{"formula": "tetragonal VW2 intermetallic", "sg": "I4/mmm, no. 139", "xc": "DFT (r2SCAN)", "shortest V–W bond length [Å]": 2.68}
{"formula": "monoclinic Ag4Zn5Al2 intermetallic", "sg": "P2/m, no. 10", "xc": "DFT (r2SCAN)", "shortest Zn–Zn bond length [Å]": 2.54, "shortest Zn–Al bond length [Å]": 2.62, "shortest Ag–Al bond length [Å]": 2.72, "shortest Ag–Zn bond length [Å]": 2.78}
{"formula": "Ca2MgGa7", "sg": "P-4m2", "xc": "DFT (r2SCAN)", "shortest Ga–Ga bond length [Å]": 2.45, "shortest Mg–Ga bond length [Å]": 2.66, "shortest Ca–Ga bond length [Å]": 3.25}
{"formula": "tetragonal TaPd6Al intermetallic", "sg": "P4/mmm, no. 123", "xc": "DFT (r2SCAN)", "shortest Pd–Pd bond length [Å]": 2.75, "shortest Ta–Pd bond length [Å]": 2.75, "shortest Pd–Al bond length [Å]": 2.76}
{"formula": "tetragonal Ta2Ru5B2As", "sg": "P4/mbm, no. 127", "xc": "DFT (r2SCAN)", "shortest Ru–B bond length [Å]": 2.18, "shortest Ru–As bond length [Å]": 2.55, "shortest Ta–B bond length [Å]": 2.63}
{"formula": "rhombohedral Sr3CaMg8 intermetallic", "sg": "R3m, no. 160", "xc": "DFT (r2SCAN)", "shortest Mg–Mg bond length [Å]": 3.16, "shortest Sr–Mg bond length [Å]": 3.69, "shortest Ca–Mg bond length [Å]": 3.71}
{"formula": "monoclinic lithium protactinium vanadium oxide LiPaVO5", "sg": "C2/c, no. 15", "xc": "DFT (r2SCAN)", "shortest V–O bond length [Å]": 1.77, "shortest Li–O bond length [Å]": 1.95, "shortest Pa–O bond length [Å]": 2.16}
{"formula": "monoclinic MnPd6In3 intermetallic", "sg": "P2_1/m, no. 11", "xc": "DFT (r2SCAN)", "shortest Mn–Pd bond length [Å]": 2.67, "shortest Pd–In bond length [Å]": 2.68}
{"formula": "monoclinic uranium neptunium tantalum nitride U2Np3TaN6", "sg": "C2/m, no. 12", "xc": "DFT (r2SCAN)", "shortest Ta–N bond length [Å]": 2.22, "shortest U–N bond length [Å]": 2.36, "shortest Np–N bond length [Å]": 2.46}
{"formula": "tetragonal TiPt2Cu intermetallic", "sg": "I4/mmm, no. 139", "xc": "DFT (r2SCAN)", "shortest Pt–Cu bond length [Å]": 2.70, "shortest Ti–Pt bond length [Å]": 2.70}
{"formula": "cubic RuIrZnGa intermetallic", "sg": "F-43m, no. 216", "xc": "DFT (r2SCAN)", "shortest Ir–Zn bond length [Å]": 2.60, "shortest Ru–Ga bond length [Å]": 2.60}
{"formula": "monoclinic strontium rhenium oxide Sr7Re4O19", "sg": "C2/m, no. 12", "xc": "DFT (r2SCAN)", "shortest Re–O bond length [Å]": 1.81, "shortest Sr–O bond length [Å]": 2.50}
{"formula": "monoclinic C13SbN2H11Br2", "sg": "Cm, no. 8", "xc": "r2SCAN+rVV10", "shortest H–C bond length [Å]": 1.08, "shortest N–C bond length [Å]": 1.33, "shortest C–C bond length [Å]": 1.36, "shortest C–Sb bond length [Å]": 2.14, "shortest H–Br bond length [Å]": 2.66}
{"formula": "monoclinic Fe8Co2Ni intermetallic", "sg": "C2/m, no. 12", "xc": "DFT (r2SCAN)", "shortest Fe–Co bond length [Å]": 2.44, "shortest Fe–Fe bond length [Å]": 2.47, "shortest Fe–Ni bond length [Å]": 2.47}
{"formula": "monoclinic NaOsH2Br8", "sg": "C2/m, no. 12", "xc": "r2SCAN+rVV10", "shortest H–Br bond length [Å]": 1.45, "shortest Os–Br bond length [Å]": 2.46, "shortest Na–Br bond length [Å]": 2.89}
{"formula": "rhombohedral Nb6Al7 intermetallic", "sg": "R-3m, no. 166", "xc": "DFT (r2SCAN)", "shortest Nb–Nb bond length [Å]": 2.47, "shortest Al–Al bond length [Å]": 2.55, "shortest Nb–Al bond length [Å]": 2.84}
{"formula": "trigonal bismuth scandium iridium oxide BiScIrO6", "sg": "P-31c, no. 163", "xc": "DFT (r2SCAN)", "shortest Ir–O bond length [Å]": 1.93, "shortest Sc–O bond length [Å]": 2.09, "shortest Bi–O bond length [Å]": 2.35}
{"formula": "Sc2NiB6", "sg": "Pbam", "xc": "DFT (r2SCAN)", "shortest B–B bond length [Å]": 1.68, "shortest Ni–B bond length [Å]": 2.21, "shortest Sc–B bond length [Å]": 2.44}
{"formula": "monoclinic magnesium manganese oxide MgMn4O8", "sg": "Pm, no. 6", "xc": "r2SCAN+U", "shortest Mn–O bond length [Å]": 1.86, "shortest Mg–O bond length [Å]": 1.94}
{"formula": "orthorhombic zirconium tantalum boride ZrTa2B4", "sg": "Immm, no. 71", "xc": "DFT (r2SCAN)", "shortest B–B bond length [Å]": 1.86, "shortest Ta–B bond length [Å]": 2.40, "shortest Zr–B bond length [Å]": 2.49}
{"formula": "monoclinic thallium samarium tungsten oxide TlSmW2O8", "sg": "C2/c, no. 15", "xc": "DFT (r2SCAN)", "shortest W–O bond length [Å]": 1.78, "shortest Sm–O bond length [Å]": 2.35, "shortest Tl–O bond length [Å]": 2.83}
{"formula": "rhombohedral RhPd2Ag intermetallic", "sg": "R-3m, no. 166", "xc": "DFT (r2SCAN)", "shortest Rh–Pd bond length [Å]": 2.73, "shortest Ag–Ag bond length [Å]": 2.78}
{"formula": "triclinic lithium platinum oxide Li6Pt2O7", "sg": "P-1, no. 2", "xc": "DFT (r2SCAN)", "shortest Li–O bond length [Å]": 1.91, "shortest Pt–O bond length [Å]": 2.00}
{"formula": "Y5O4(SeO3)2Br3", "sg": "C2/m", "xc": "DFT (r2SCAN)", "shortest Se–O bond length [Å]": 1.66, "shortest Y–O bond length [Å]": 2.19, "shortest Y–Br bond length [Å]": 2.99}